Simulation summary

| crystal | symmetry | functional | volume [Å³/atom] |
|---|---|---|---|
| BaBiAsB2O7 | R3 | MACE-MPA-0+D3(BJ) (machine-learned potential) | 13.8 |